Calculated properties

Within a collision-limit estimate on r2SCAN-D4//PBE0-D3(BJ) with Lindemann falloff, the gas-phase reaction Al(C2H5)2I → Al(C2H5)2 + I (remark: not checked against measurements) is found to have an upper bound on the rate constant as log10(k/s⁻¹), 300 °C, 100 Pa N<sub>2</sub> of -15.7. the gas-phase reaction CH3NNH → CH3 + NHN was studied in a collision-limit estimate on PBE0-D3(BJ) with Lindemann falloff (remark: not checked against measurements), where its upper bound on the rate constant as log10(k/s⁻¹), 300 °C, 100 Pa N<sub>2</sub> equals -5.2. the gas-phase reaction Mo(CH2CHCHCH2)3 → Mo(CH2CHCHCH2)2 + CH2CHCHCH2 was studied in a collision-limit estimate on PBE0-D3(BJ) with Lindemann falloff (remark: not checked against measurements; a ground state's spin is unsure; the products need a change of spin), where its upper bound on the rate constant as log10(k/s⁻¹), 300 °C, 100 Pa N<sub>2</sub> equals 5.9. the gas-phase reaction CH3CH2I → C2H5 + I was studied in a collision-limit estimate on PBE0-D3(BJ) with Lindemann falloff (remark: not checked against measurements), where its upper bound on the rate constant as log10(k/s⁻¹), 300 °C, 100 Pa N<sub>2</sub> equals -5.4.